amorphous In-Zn-O with In:Zn = 2:1, O atom (bonded to 3 In and 1 Zn; 3.06 Å from the defect) at interstitial H (charge -1; as H on metal; nearest metals In at 1.9 Å, In at 2.0 Å, In at 2.2 Å, In at 3.0 Å and Zn at 3.3 Å)
functional: LAK on r²SCAN geometries
remark: such values missed their lab check; a learned potential made the glass; usually not the lowest form at this charge; includes a lasting rearrangement of the glass; the sign means little, as η is near 1
quadrupole coupling C_Q of ¹⁷O: -2.87 MHz

monoclinic P21/c Hf0.5Zr0.5O2 co-doped with Mg (6.25%) and W (6.25%) on the cation sublattice, zero stress, one Hf14Zr14Mg2W2O64 special quasirandom structure (SQS)
functional: DFT (PBEsol)
remark: not checked against measurements
mean optical permittivity: 5.22

Si vacancy decorated with 2 H atoms near the interface of SiO2 on Si-strained Si0.75Ge0.25(001), distance from interface 1 into the Si0.75Ge0.25: 0.9 Å
functional: HSE06 hybrid DFT
remark: one site in one model; one charge is only metastable; includes a wider rearrangement of the stack; this method missed its lab check
transition level above valence band of Si0.75Ge0.25 (+1/0): -1.32 eV

hydroxylated monoclinic HfO2(-111), with 2.3 terminal OH and 2.3 bridging OH per nm², reaction O-H* + SnCl4 → O-SnCl3* + HCl (first ligand exchange), 1.31 nm² cell
functional: transition-state theory on r²SCAN+rVV10
remark: this method missed its lab check on barriers; a lower path may exist
log10 of the rate constant of crossing the barrier in s⁻¹ (from the adsorbed state, 100 °C): -2.4
log10 of the rate constant of crossing the barrier in s⁻¹ (from the adsorbed state, 200 °C): 0.9
log10 of the rate constant of crossing the barrier in s⁻¹ (from the adsorbed state, 300 °C): 3.0
log10 of the rate constant of crossing the barrier in s⁻¹ (from the adsorbed state, 400 °C): 4.5

amorphous Ga2O3, Ga atom (bonded to 5 O; 3.26 Å from the defect) at interstitial H (charge +1; as a hydroxyl; nearest metals Ga at 2.5 Å, Ga at 2.5 Å, Ga at 2.6 Å, Ga at 2.8 Å and Ga at 2.8 Å)
functional: HSE06 on r²SCAN geometries
remark: such values missed their lab check; a learned potential made the glass
quadrupole coupling C_Q of ⁷¹Ga: 18.5 MHz

MgZnO2 [Pmc21, orthorhombic], Zn-site Pb, ordered alloy
functional: r2SCAN meta-GGA
distance from the Pb atom to its nearest neighbour, O (charge +2): 2.07 Å
displacement of the Pb atom from the lattice site (charge +2): 0.09 Å
distance from the Pb atom to its nearest neighbour, O (charge +1): 2.18 Å
displacement of the Pb atom from the lattice site (charge +1): 0.03 Å

amorphous Ga-Zn-O with Ga:Zn = 1:2, Zn atom (neighbours O at 1.91, 1.93, 2.03 and 2.04 Å; nearest metal Zn at 2.92 Å), sample 3, generated by quenching, no defect introduced
functional: r2SCAN meta-GGA
remark: not checked against measurements; a learned potential made the glass
initial-state Zn 1s binding-energy shift (relative to its element's mean in the defect-free film): -0.05 eV

amorphous 1:3:2 indium-gallium-zinc oxide, Ga atom (bonded to 5 O; 3.10 Å from the defect) at an O vacancy holding two H (charge 0; as two H on metals; the missing O was bonded to 2 Ga and 2 Zn; nearest metals Zn at 1.9 Å, Ga at 2.0 Å, Ga at 2.1 Å, Zn at 2.4 Å and Zn at 3.4 Å)
functional: r2SCAN meta-GGA
remark: such values missed their lab check; a learned potential made the glass; the sign means little, as η is near 1
quadrupole coupling C_Q of ⁷¹Ga: 15.8 MHz
field-gradient asymmetry η: 0.92